Simulation summary

Compound & Space group & System & Theory & Remark & Result \\
\hline
Cd2Ge2P3As & C2 & Si substituting for As, 1 in 4 & rev-vdW-DF2 & doubtful: the moment doesn't fit the electron count, so bands are partly filled on this k-mesh & cell spin magnetic moment 0.862 Bohr magnetons; max. atomic spin moment m$_s$ 0.130 Bohr magnetons \\
Al$_6$P$_5$As & C222 & Ge at the Al position (GeAl) (next to 4 P), x_Ge = 4.17% & MS1 & doubtful & cell spin magnetic moment 0.246 Bohr magnetons; max. atomic spin moment m$_s$ 0.033 Bohr magnetons \\
Cs$_2$NaBiCl$_6$ & Fm$\bar{3}$m & Se at the Cl position (SeCl), 1 out of 18 & r²SCAN+D4 & - & cell spin magnetic moment 1 Bohr magnetons; max. atomic spin moment m$_s$ 0.692 Bohr magnetons \\
MgMn2P2O8F2 & P1 & neutral Mg-on-Mn antisite (site 1 of 2), 30-atom cell & DFT (PBEsol) & - & cell spin magnetic moment 11 Bohr magnetons; max. atomic spin moment m$_s$ 3.105 Bohr magnetons \\
CaPdO3 & P6322 & Na substituting for Ca, 1 in 6 & TPSS & - & cell spin magnetic moment 0.924 Bohr magnetons; max. atomic spin moment m$_s$ 0.053 Bohr magnetons \\
Ba$_2$ThAg$_2$Se$_5$ & C2/m & La at the Ba position (LaBa), 1 out of 6 & rev-vdW-DF2 & doubtful & cell spin magnetic moment 0.498 Bohr magnetons; max. atomic spin moment m$_s$ 0.076 Bohr magnetons \\
Cs$_4$HF$_3$ & Pm$\bar{3}$m & neutral H-site vacancy (VH), supercell size: 32 atoms & DFT (LDA) & - & cell spin magnetic moment 0.952 Bohr magnetons; max. atomic spin moment m$_s$ 0.276 Bohr magnetons \\
Mg2Cd3ZnS6 & P3m1 & In substituting for Cd (site 1 of 3), 1 in 12 & N12 & doubtful: the moment doesn't fit the electron count, so bands are partly filled on this k-mesh & cell spin magnetic moment 0.741 Bohr magnetons; max. atomic spin moment m$_s$ 0.151 Bohr magnetons \\
YSiO & R-3m & neutral Si vacancy, 24-atom cell & HLE17 & doubtful & cell spin magnetic moment 0.222 Bohr magnetons; max. atomic spin moment m$_s$ 0.016 Bohr magnetons \\
Tl$_4$Br$_3$At & Cmmm & Zn at the Tl position (ZnTl) (next to 2 At and 4 Br), 1 out of 16 & r²SCAN+rVV10 & - & cell spin magnetic moment 1 Bohr magnetons; max. atomic spin moment m$_s$ 0.393 Bohr magnetons \\
ordered inverse spinel Mg$_2$TiO$_4$ & - & Fe at the Ti position (FeTi), 1 out of 4 & DFT (r2SCAN) & - & cell spin magnetic moment 2 Bohr magnetons; max. atomic spin moment m$_s$ 1.876 Bohr magnetons \\
VTe$_2$ & P$\bar{3}$m1 & Zr at the vanadium position ($\mathrm{Zr_{V}}$), 1 out of 9 & HSE03 & - & cell spin magnetic moment 13.18 Bohr magnetons; max. atomic spin moment m$_s$ 1.967 Bohr magnetons \\
LiCd$_2$AlSe$_4$ & I$\bar{4}$ & Pb at the Al position (PbAl), 1 out of 5 & vdW-DF & - & cell spin magnetic moment 0.928 Bohr magnetons; max. atomic spin moment m$_s$ 0.170 Bohr magnetons \\
MgIn$_2$Se$_4$ & P$\bar{4}$2m & neutral Mg-site vacancy (VMg), supercell size: 28 atoms & PBEsol+SOC & - & cell spin magnetic moment 1.986 Bohr magnetons; max. atomic spin moment m$_s$ 0.280 Bohr magnetons; highest atom-resolved orbital moment m$_L$ in absolute value 0.008 Bohr magnetons \\
sulphotsumoite (Bi$_3$Te$_2$S) & - & W at the Bi position (WBi) (next to 3 S), x_W = 16.7% & r²SCAN+rVV10+SOC & doubtful: the moment doesn't fit the electron count, so bands are partly filled on this k-mesh & cell spin magnetic moment 2.83 Bohr magnetons; max. atomic spin moment m$_s$ 2.183 Bohr magnetons; highest atom-resolved orbital moment m$_L$ in absolute value 0.173 Bohr magnetons \\
zinc tetracyanidoborate & - & point defect C_N^{0} (site 2 of 2) in a sheet, supercell of 19 atoms & DFT (PBEsol) & - & cell spin magnetic moment 1 Bohr magnetons; max. atomic spin moment m$_s$ 0.171 Bohr magnetons \\
Ga$_2$Te$_5$ & I4/m & Co at the Te position (CoTe) (4-fold site), 1 out of 20 & r²SCAN+rVV10 & - & cell spin magnetic moment 1 Bohr magnetons; max. atomic spin moment m$_s$ 1.334 Bohr magnetons \\
Cd2Zn4S3Se3 & P3m1 & P substituting for S (site 1 of 3), 1 in 12 & r²SCAN+rVV10 & doubtful: the moment doesn't fit the electron count, so bands are partly filled on this k-mesh & cell spin magnetic moment 0.553 Bohr magnetons; max. atomic spin moment m$_s$ 0.046 Bohr magnetons \\
WO$_3$ & P$\bar{4}$2$_1$m & Ir at the W position (IrW), 1 out of 8 & DFT (r2SCAN) & - & cell spin magnetic moment 3 Bohr magnetons \\
Na$_2$SVO$_4$F$_3$ & P$\bar{1}$ & neutral Na-site vacancy ($\mathrm{v_{Na}}$) (next to 2 F and 5 O), supercell size: 44 atoms & DFT (PBEsol) & - & cell spin magnetic moment 7 Bohr magnetons; max. atomic spin moment m$_s$ 1.471 Bohr magnetons \\
Fe$_4$NiGa$_2$ & R$\bar{3}$m & neutral C in an interstitial position ($\mathrm{C_{i}}$), supercell size: 28 atoms & hybrid DFT (HSE06) & doubtful & cell spin magnetic moment 43.84 Bohr magnetons \\
NaLi$_2$CoF$_6$ & R3 & Zn at the Li position (ZnLi) (6-fold site), 1 out of 8 & DFT (PBEsol) & - & cell spin magnetic moment 11 Bohr magnetons; max. atomic spin moment m$_s$ 2.982 Bohr magnetons \\
ferroelectric LiNbO$_3$ & - & Pd at the Nb position (PdNb), 1 out of 8 & DFT (PBEsol) & - & cell spin magnetic moment 1 Bohr magnetons; max. atomic spin moment m$_s$ 0.229 Bohr magnetons \\
Ca$_2$Ta$_2$O$_7$ & Fd$\bar{3}$m & Ni at the Ca position (NiCa), 1 out of 8 & PBEsol+U & - & cell spin magnetic moment 2 Bohr magnetons; max. atomic spin moment m$_s$ 1.793 Bohr magnetons \\